First-principles data

Compound & Symmetry & Functional & Elastic stiffness c44 [GPa] & Poisson's ratio from the Hill-averaged bulk and shear moduli \\
\hline
BaTl2S2 & R-3m & r2SCAN+rVV10 & 25.37 & 0.272 \\